First-principles data

Calculations on bismuth monoiodide (BiI) [P6₃/mmc, no. 194] with r2SCAN+D3(BJ) yield an average Fermi velocity of 4.919 10⁵ m/s.